[r2SCAN on HSE06 geometries] hexagonal boron nitride, defect pair of a N-on-B antisite defect and an Al-for-B substitution, at the measured lattice, charge +1, spin 1/2, about C1 symmetry, nucleus: N with 3 N at 1.34 to 1.40 Å, part of the defect and with the most spin (remark: in a test radical the isotropic part was over 25% off the all-electron value): isotropic ¹⁴N hyperfine coupling a = 51.1 MHz, axial ¹⁴N hyperfine coupling b (A∥ = a + 2b) = 31.2 MHz